Computed values

According to PET-OMat-S (machine-learned potential), In4Al2As3P3 in P3m1 (remark: without LO-TO splitting) has a highest optical phonon frequency at Γ of 421 cm⁻¹. According to DFT (r2SCAN), cubic CrPdNi4 in #216 (remark: not the ground state; without LO-TO splitting) has a highest optical phonon frequency at Γ of 374 cm⁻¹. According to DFT (r2SCAN), tetragonal ordered InP0.25As0.25Sb0.5 in #82 (remark: without LO-TO splitting) has a highest optical phonon frequency at Γ of 300 cm⁻¹. According to DFT (PBEsol), hexagonal CaAg2Ga3 in #191 (remark: without LO-TO splitting) has a highest optical phonon frequency at Γ of 232 cm⁻¹. According to hybrid DFT (HSE06), trigonal CdZn2Se3 in #156 (remark: without LO-TO splitting) has a highest optical phonon frequency at Γ of 227 cm⁻¹. At the DFT (r2SCAN) level, cubic RuNi7 in #225 (remark: without LO-TO splitting) shows a highest optical phonon frequency at Γ of 301 cm⁻¹. At the DFT (r2SCAN) level, cubic HfFe5 in #216 (remark: without LO-TO splitting) shows a highest optical phonon frequency at Γ of 409 cm⁻¹. According to DFT (PBEsol), cubic BaPt4Al in #216 (remark: without LO-TO splitting) has a highest optical phonon frequency at Γ of 218 cm⁻¹. According to MACE-MPA-0 (machine-learned potential), FePt2Ni in P4/mmm (-1.5% uniaxial strain along [001]) (remark: without LO-TO splitting) has a highest optical phonon frequency at Γ of 211 cm⁻¹. At the DFT (r2SCAN) level, Ga2AlBP4 in Amm2 (-4.5% uniaxial strain along [010], other dimensions held) (remark: without LO-TO splitting) shows a highest optical phonon frequency at Γ of 671 cm⁻¹. According to MACE-MPA-0 (machine-learned potential), hexagonal HfNbCGa in #186 (remark: without LO-TO splitting) has a highest optical phonon frequency at Γ of 477 cm⁻¹. According to MACE-MPA-0 (machine-learned potential), rhombohedral KNa2BiBr6 in #146 (remark: without LO-TO splitting) has a highest optical phonon frequency at Γ of 158 cm⁻¹. According to DFT (PBEsol), tetragonal Ti2IrNiCu2Al2 in #115 (remark: without LO-TO splitting) has a highest optical phonon frequency at Γ of 341 cm⁻¹. According to hybrid DFT (HSE06), rhombohedral Ti2V3Pd in #166 (lattice fixed to that of Ti2V3Ni) (remark: without LO-TO splitting) has a highest optical phonon frequency at Γ of 422 cm⁻¹. At the EAM (force field) level, tetragonal Zr4PdAg in #97 (remark: without LO-TO splitting) shows a highest optical phonon frequency at Γ of 241 cm⁻¹. At the PET-MAD-S 1.6 (machine-learned potential) level, NaBiTe2 in R3m (remark: without LO-TO splitting) shows a highest optical phonon frequency at Γ of 140 cm⁻¹. According to DFT (r2SCAN), hexagonal YPd2Al in #194 (9 GPa) (remark: without LO-TO splitting) has a highest optical phonon frequency at Γ of 320 cm⁻¹. According to r2SCAN+D3(BJ)-ATM, orthorhombic Ca2SnO4 in #55 (12 GPa) (remark: without LO-TO splitting) has a highest optical phonon frequency at Γ of 670 cm⁻¹. According to PET-OMat-S (machine-learned potential), tetragonal BeCdGe2As4 in #82 (uniaxially strained by -1% along [001]) (remark: without LO-TO splitting) has a highest optical phonon frequency at Γ of 467 cm⁻¹. At the hybrid DFT (HSE06) level, monoclinic Hg2Zn4TeSSe4 in #5 ([100]–[010] shear strain: +1.2%) (remark: without LO-TO splitting) shows a highest optical phonon frequency at Γ of 284 cm⁻¹. According to DFT (PBEsol), β′-MoO3 in #14 (ε_biax = +2% in the (001) plane) (remark: without LO-TO splitting) has a highest optical phonon frequency at Γ of 1017 cm⁻¹. Experiment gives unstrained MoO3 (Pnma) a highest zone-centre phonon of 996 cm⁻¹ (298 K, b_u Mo-O1 stretch, infrared spectroscopy). According to MACE-MPA-0 (machine-learned potential), Fe7Ga in I4/mmm (+3% biaxial strain in the (110) plane, other dimensions held) (remark: without LO-TO splitting) has a highest optical phonon frequency at Γ of 237 cm⁻¹. According to DFT (r2SCAN), orthorhombic TaPd2 in #71 (uniaxially strained by -1.5% along [001]) (remark: without LO-TO splitting) has a highest optical phonon frequency at Γ of 212 cm⁻¹. According to DFT (PBEsol), monoclinic RbAuO2 in #12 (remark: without LO-TO splitting) has a highest optical phonon frequency at Γ of 582 cm⁻¹.